beta-Si3N4, manganese atom occupying a silicon lattice site, charge -1, spin 2, about Cs symmetry, nucleus: Mn with 4 N at 1.85 to 1.93 Å, part of the defect and with the most spin by HSE06 (remark: not checked against measurements; the sign means little, as η is near 1) → quadrupole coupling eQVzz/h of ⁵⁵Mn 89.9 MHz, field-gradient asymmetry η 0.97
dissociation of gaseous RuCl into Ru and Cl atoms by PBE0-D3(BJ)//ωB97X-D3(BJ) (remark: not checked against measurements; includes a large, rough spin-orbit shift; an atom's spin-orbit lowering may be too small) → bond dissociation energy at 0 K 3.69 eV
HfZrO4 [P2_1], silicon atom occupying a hafnium lattice site, ordered alloy by HSE06 (remark: a charge may not be stable; the host's gap may be too narrow) → transition level above valence band (0/-1) 4.93 eV, transition level below conduction band (0/-1) 0.82 eV, transition level above valence band (-1/-2) 4.97 eV, transition level below conduction band (-1/-2) 0.78 eV
Cu2O(100) with 5.6 bridging OH/nm² (model of native copper oxide), reaction [C2H3O2]* + Hf(NMe2)4 → NMe2* + [C2H3O2]Hf(NMe2)3* (Hf(NMe2)4 = tetrakis(dimethylamido)hafnium) at a full inhibitor layer of acetic acid (bound by AcOH + OH* → C2H3O2* + H2O; 5.6 per nm²), in-plane cell area 1.43 nm² by HSE06-D3(BJ)//r2SCAN+rVV10 (remark: not checked against measurements; in the adsorbed product the ligand only bridges to the surface) → reaction energy (from the separated reactants to the adsorbed products) 0.19 eV
4H-SiC, interstitial iron, total spin moment of 3 μB in the +1 charge state and 2 μB in the 0 charge state, with a metastable structure in the 0 charge state by HSE06 (remark: such energies were too low in their lab check) → vertical emission energy if radiative (electron capture at charge +1) 0.61 eV, vertical photoionization energy (electron release from charge 0) 1.39 eV, vertical emission energy if radiative (hole capture at charge 0) 1.75 eV, vertical photoionization energy (hole release from charge +1) 2.53 eV
pseudomorphically strained Os thin film on an adsorbate-free cubic TaN(100) substrate by RPBE (remark: the same calculation in r2SCAN+rVV10 missed its lab check on wetting; includes a change of the substrate itself; a form with a torn or sheared substrate is lower; a soft, vacancy-free slab, unlike the real crystal; the slab's layers can slide, which moves energies by 0.2 eV) → energy per atom to add monolayer 3 from the unstrained bulk metal 0.61 eV
clean AlN(10-10), reaction AlCl3(g) → AlCl2* + Cl* (dissociative adsorption; AlCl2 goes to the N atom and Cl to the Al atom) at two bonded surface atoms (bare Al and bare N), 1.23 nm² cell by RPBE//r2SCAN+rVV10 (remark: not checked against measurements) → adsorption energy before reaction (negative if bound) -2.86 eV, reaction energy (from the separated reactants to the product) -3.04 eV
*H2O → *OH + *H on Mo(110) predosed with oxygen to 8.0 atoms nm⁻², slab cell with a surface area of 1.12 nm² by optB88-vdW//rev-vdW-DF2 (remark: not checked against measurements) → reaction energy (each species adsorbed separately) -0.82 eV